Calculated properties

Ta (110)/Pd (111) interface | r2SCAN+rVV10 | work of separation W<sub>sep</sub>: 5.57 J/m^2 | shortest interatomic distance across the interface: 2.45 Å | contact potential difference Φ(film) − Φ(substrate): -0.431 eV